Simulation summary

optB88-vdW//rev-vdW-DF2 run on SiH2Cl2 adsorbed on Si-terminated PtSi(011) (axes b < a < c) precovered with 17.7 Pt per nm², slab area 1.58 × 10⁻¹⁴ cm² per cell (remark: the same calculation in rev-vdW-DF2 missed its lab check on clean surfaces; an adsorbed state may be short-lived; it may split as it lands) finished: adsorption energy E_ads (negative = bound) = -0.72 eV
optB88-vdW//rev-vdW-DF2 run on Ni(dmap)2 adsorbed on Al-terminated NiAl(100), dmap: 1-dimethylamino-2-propoxide (remark: the same calculation in rev-vdW-DF2 missed its lab check; a bond is so stretched that an adsorbate may be little more than its pieces) finished: adsorption energy E_ads (negative = bound) = -5.98 eV, formation energy E_f with respect to solid nickel and gaseous CH4, H2O, NH3 and H2 = 3.57 eV
RPBE-D3//r²SCAN+rVV10 run on Si2H6 adsorbed at aminated monoclinic HfO2(001) (bridging NH2: 3.8 nm⁻², bridging OH: 3.8 nm⁻²), molecular adsorption, coverage 0.95 nm⁻² (remark: not checked against measurements; the surface is metastable, as it has a lower form) finished: adsorption energy (negative if bound) = -0.48 eV
vdW-DF2 run on AlEt3 adsorbed on θ-TaN(0001), with a full layer of NH in the places of the next N, coverage 1.12 per nm², intact (remark: not checked against measurements; an idealized termination; counts from the monomer, though the vapour can be largely dimers) finished: adsorption energy (negative if bound) = -0.47 eV
r²SCAN+rVV10//rev-vdW-DF2 run on SiH2Cl2 adsorbed at 5.7 Cl nm⁻² precoverage on the Ni-terminated δ-Ni2Si(100) surface (axes b<a<c), slab area 1.05 × 10⁻¹⁴ cm² per cell (remark: the same calculation in rev-vdW-DF2 missed its lab check on clean surfaces; the layer rearranges into a higher form than its reference, and a lower one may exist) finished: adsorption energy E_ads (negative = bound) = -1.61 eV
r²SCAN+rVV10//rev-vdW-DF2 run on CH3 adsorbed on aluminum-terminated RuAl(100) with a precoverage of 3.1 cyclopentadienyl per nm², slab area 1.61 × 10⁻¹⁴ cm² per cell (remark: the same calculation in rev-vdW-DF2 missed its lab check on clean surfaces) finished: adsorption energy E_ads (negative = bound) = -1.83 eV
RPBE-D3//r²SCAN+rVV10 run on BCl3 adsorbed on hydroxylated α-Al2O3(0001), with 5.1 terminal OH and 5.1 bridging OH per nm², molecular adsorption, coverage 0.73 nm⁻² (remark: not checked against measurements; at best metastable, as a reacted form is lower in r2SCAN+rVV10) finished: adsorption energy (negative if bound) = -1.07 eV
rev-vdW-DF2 run on RuF5 adsorbed on Ru/Si-terminated CsCl-type RuSi(110) precovered with 6.2 Cl per nm², 0.97 nm² cell (remark: this method missed its lab check on clean surfaces; the surface itself rearranges; an adsorbed state may be short-lived; the search may have missed a lower arrangement of the layer) finished: adsorption energy E_ads (negative = bound) = -2.92 eV, change in adsorbate binding energy from the clean surface (positive = weakened, negative = strengthened) = 1.24 eV